Computed values

Formula & Symmetry & Theory & Result \\
\hline
PtNi2 & Immm & r2SCAN+rVV10 & magnetization M 0.66 μB per atom \\
NbSi2C2Sn & #156 & PET-OMAD-S (machine-learned potential) & average volume per atom 14.7 A^3/atom \\